Task: estimate the LDA result for MgHg2S3 (magnesium mercury sulfide) (Cc, monoclinic).
Answer: calculated electronic band gap 0.5 eV

Q: What does r2SCAN+D3(BJ) give for C4H6Cl10Si4 (P-1, triclinic) (remark: doubtful: the cell isn't fully relaxed)?
A: The orientationally averaged effective hole mass (harmonic average) is 2.025 m_e.

Q: What does r2SCAN+D3(BJ) give for TiSnTaS6 (titanium tin tantalum sulfide) (R3, rhombohedral) (ε_biax = +1.6% in the (0001) plane)?
A: The V/N is 22 Å³/atom.

Q: What does mTASK give for BaCrO4 (I41/a) (at 5 GPa)?
A: The orientationally averaged effective hole mass (harmonic average) is 2.248 m_e.

Task: estimate the HSE06 result for In3AlNSb3 (P3m1, trigonal) (using the In3AlNAs3 cell parameters).
Answer: N(E) within ~0.2 eV of E_F 0.098 states/eV per atom

Task: estimate the SevenNet-l3i5 (machine-learned potential) result for Fe6CoPt2Ni intermetallic (P4mm, tetragonal).
Answer: bulk modulus 172 GPa

Task: estimate the r²SCAN result for an atomically thin sheet of SnS2 (tin disulfide) (-1.2% in-plane biaxial strain).
Answer: average electron effective mass 0.37 m_e

Q: What does r²SCAN give for Ti2VSi2 (titanium vanadium silicide) (P4/mbm, tetragonal)?
A: The unit-cell parameter a is 6.449 angstrom, the cell parameter along the c axis is 3.477 angstrom, the density is 4.658 g/cm³ and the average nearest-neighbor distance ⟨d_NN⟩ is 2.454 angstrom.

Task: estimate the WC result for Cs2RhBr5 (cesium rhodium bromide) (P4/mmm, tetragonal) (remark: doubtful: it includes the strain energy of another functional's geometry).
Answer: formation energy -1.4 eV per atom

Task: estimate the r²SCAN result for CrFe5Ga2 (I4/mmm) (remark: doubtful: it relaxed to a cell whose proportions differ from the given one's by over 8%).
Answer: calculated electronic band gap 0.0 eV

Q: What does HSE06 give for Be3Cd3SeTe5 (P3m1, trigonal) (using the Be3Zn3SeTe5 cell parameters)?
A: The calculated electronic band gap is 1.7 eV.

Task: estimate the PET-OMat-S (machine-learned potential) result for Co2Rh5Pt intermetallic (I4/mmm, tetragonal) (remark: without LO-TO splitting).
Answer: maximum zone-center phonon frequency (no LO-TO splitting) 259 1/cm